{"compound": "InGaZnO4 (amorphous, low density, 4.75 g/cm³)", "system": "O atom (neighbours Zn at 1.83 Å (which has 3 O), Ga at 1.88 Å (4 O), In at 2.08 Å (4 O); 3.21 Å from the defect) at an O vacancy (charge +2; the missing O was bonded to 2 In and 1 Zn; nearest metals Zn at 2.4 Å, Zn at 2.8 Å, In at 2.9 Å, Ga at 3.9 Å and Zn at 4.0 Å)", "method": "r2SCAN", "remark": "not checked against measurements; a learned potential made the glass; includes a lasting rearrangement of the glass; without the cell's charged background, about 0.2 eV higher per unit of positive charge; with the core hole its sign may differ", "initial-state O 1s binding-energy shift (relative to its element's mean in the defect-free film) [eV]": 0.49, "initial-state O 1s binding-energy shift (relative to the same atom without the defect) [eV]": 0.77}
{"compound": "hydroxylated (101) face of α-cristobalite SiO2 with 4.9 OH nm⁻² present as single silanols", "system": "band of the symmetric Mo-Cl stretch of Cl bonded to Mo (one mode per cell) at the reacting site before the step O-MoCl4* + NH3 → O-MoCl3(NH2)* + HCl (earlier: MoCl5 binds at O-H and loses Cl as HCl), cell area 1.6 nm²", "method": "PBEsol", "remark": "not checked against measurements", "infrared intensity (per cell, field normal to the surface) [km/mol]": 25}